optB88-vdW run on LaNaOS in P4/nmm finished: elastic Debye temperature θD = 342.6 K
DFT-LDA run on Cu3Au-type Ir₃Ti (remark: without LO-TO splitting) finished: ω_max(Γ) = 218 cm^-1
r2SCAN+D3(BJ) run on Nb₂S₈TaW in P3m1 finished: minimum optical phonon frequency ω_min at the Γ point (imaginary modes negative) = 15.61 cm^-1
r²SCAN run on C₂CdN₂Se₂ in C2/c finished: E_f = 0.17 eV atom⁻¹
r²SCAN run on Zn₂SiO₄ (zinc orthosilicate) in Imma (remark: without LO-TO splitting) finished: ω_max(Γ) = 767 cm^-1
DD-RSH-CAM run on InAl3Sb2P2 in P3m1, +1.5% uniaxial strain along [1-100] finished: calculated band-gap energy = 0.68 eV
SevenNet-0 (machine-learned potential) run on InGeSbI6 in P312 finished: second-order elastic constant C44 = 5.12 GPa, ν (Hill average) = 0.299, longitudinal wave velocity of the polycrystalline aggregate = 1.919 km s⁻¹, aggregate shear-wave velocity VS = 1.028 km s⁻¹, elastic Debye temperature θD = 96.10 K
LAK run on ordered Sc₀.₇₅Al₀.₂₅N in I4/mmm, at p = 2.5 GPa finished: calculated direct gap Eg,dir = 0.998 eV
GGA-PBEsol run on AgCu₃Y₂ in P4mm finished: electrical resistivity at 300 K = 17.7 uOhm cm
vdW-DF3-opt1 run on ordered NaCaP₀.₅As₀.₅ in P4mm finished: V/N = 28.3 Å^3/atom
r2SCAN+rVV10 run on B₆Hf₂Zr in P6/mmm finished: density of states within about 0.2 eV of the Fermi energy = 0.080 states/eV per atom
PET-OMat-S (machine-learned potential) run on ordered Cs₃AuI₀.₅Br₁.₅ in C2 finished: G_Hill = 4.56 GPa, aggregate Young's modulus Y (VRH) = 11.63 GPa, frequency of the highest optical mode at Γ in the computed cell = 74.76 cm^-1, formation energy referenced to the Immm phases of Cs₃AuI₂ and Cs₃AuBr₂ = 1.986 meV/atom, ν (Hill average) = 0.274, longitudinal wave velocity of the polycrystalline aggregate = 1.890 km s⁻¹